At the PET-OMAD-S (machine-learned potential) level, the (11-20) surface plane of CuPt-ordered In0.5Al0.5P (R3m, #160) (d_slab = 6.1 Å) shows an E_surf of 0.85 J/m2.
According to PBE, the (11-20) surface plane of CuPt-type GaAs0.5Sb0.5 (d_slab = 6.4 Å) has an E_surf of 0.49 J/m2.
At the MACE-MPA-0 (machine-learned potential) level, Pd6SiGe2 (P-6) shows a B_0 of 147 GPa.
According to PBEsol, yttrium aluminum scandium nitride (YAl2Sc4N7) (C2/m, #12) (remark: doubtful: it includes the strain energy of another functional's geometry) has an enthalpy of mixing ΔH_mix from the C2/m end members Y3Sc4N7 and Al3Sc4N7 of 72.04 meV per atom.
According to SCAN, the (010) surface plane of WMoGeSi3 (Amm2, #38) (d_slab = 6.8 Å) (remark: doubtful: it includes the strain energy of another functional's geometry) has an E_surf of 2.31 J/m2.
According to PBE, ZrGeSi (C2/c, #15) (remark: doubtful: it includes the strain energy of another functional's geometry) has a heat of formation of -0.54 eV/atom.
According to PBE+D3(BJ), the (001) surface of CsGaS2-mC16 (C2/c) (8.3 Å film) has a valence band maximum below the vacuum level of 5.23 eV.
According to LDA, Sb substituting for Te in MoSeTe (P-6m2) (1 in 8) (remark: doubtful: it includes the strain energy of another functional's geometry) has a substitution energy of 1.04 eV.